compound	symmetry	case	theory	remark	result
Ta3Ti2V2C7	No. 166	Ge-on-C substitution (Ge_{C}) (next to 3 Ta and 3 Ti), 4.76% Ge-doped	DFT (PBEsol)	-	DOS within ~0.4 eV of EF 0.362 states/eV per atom
AlB2-type yttrium diboride	-	(10-11) facet, d_slab = 6.8 Å	DFT (r2SCAN)	-	mean NN distance 2.082 angstrom; separation of the film's two opposite outermost atomic planes 4.819 angstrom; shortest interatomic distance d_min 1.806 angstrom
NbV2C	No. 63	-	DFT (LDA)	-	DOS within ~0.4 eV of EF 0.546 states/eV per atom
Ti6SiC2N2	No. 12	-	PET-MAD-S 1.6 (machine-learned potential)	doubtful: the cell and its end members may not have kept one structure	mixing energy relative to Ti6C3N2 and Ti6Si3N2 in the C2/m structure 154.9 meV/atom
La2Rh3AlSi4	P-4m2	neutral Si vacancy (site 2 of 3), 30-atom cell, from the pure elements	DFT (PBEsol)	-	ΔEf 2.06 eV
Na2Cu2ZrS4	No. 12	(001) facet, d_slab = 13.0 Å	DFT (r2SCAN)	-	EA 2.48 eV
HfZrCo2Zn	No. 44	-	r2SCAN-L	-	DOS within ~0.4 eV of EF 0.868 states/eV per atom
ordered YSc1.5In0.5N3	No. 5	As-on-N substitution (AsN) (site 1 of 3), 1-in-18 replacement	r2SCAN+D3(BJ)	-	energy of substitution 3.83 eV